Computed values

When monoclinic ordered MoSe0.5Te1.5 (No. 6) ((001) plane strained biaxially by -1%) is calculated with r²SCAN+D3(BJ), the unit-cell edge length a is 6.181 Å, the cell length b is 3.402 Å, the length of lattice vector c is 13.84 Å, the crystal density is 7.462 g/cc, the mean nearest-neighbour distance is 2.665 Å and the shortest bond length from Mo to its first coordination sphere is 2.511 Å.
We ran PBE on tetragonal MnZn3 (No. 123) ((001) plane strained biaxially by -0.8%) and found that its unit-cell edge length a is 3.847 Å, its length of lattice vector c is 3.692 Å, its crystal density is 7.628 g/cc, its mean nearest-neighbour distance is 2.666 Å, its shortest bond length from Zn to its first coordination sphere is 2.666 Å and its d_max from Zn to its first coordination shell is 2.720 Å.